Calculated properties

Compound	Space group	Method	Result
GaNPtSr₂	No. 11	DFT-r2SCAN	modulus of the nitrogen nuclear quadrupole coupling e²Qq/h 1.08 MHz; highest N NQR frequency 0.866 MHz
LiMnNp₂O₈	No. 65	DFT-r2SCAN	shortest Mn–O distance 1.86 Å; shortest Np–O distance 1.91 Å; shortest Li–O distance 1.97 Å
KTlMgBr6	P-31c	r2SCAN+rVV10	EFG Vzz (K) -0.54 ×10²¹ V/m²; K-site field-gradient asymmetry parameter 0.00; modulus of the potassium nuclear quadrupole coupling e²Qq/h 0.783 MHz; highest K NQR frequency 0.392 MHz; EFG Vzz (Tl) 0.26 ×10²¹ V/m²; Tl-site field-gradient asymmetry parameter 0.00
BaY4Ag5	P4/mmm	DFT-r2SCAN	ρλ along the worst axis 28.8 ×10⁻¹⁶ Ω m²